With HSE06-D3(BJ)//r2SCAN+rVV10 with a ωB97M-V cluster correction, we obtain for the etch step (*Si)2(*SiH)SiH + Cl2(g) → (*Si)(*SiH)SiHCl + *SiCl (Cl2 breaking the Si-Si back bond) on Si(100)-(2×1) surface with every surface dimer terminated by one H per atom (1.18 nm² supercell) (remark: not checked against measurements) an adsorption energy before reaction (negative if bound) of -0.19 eV.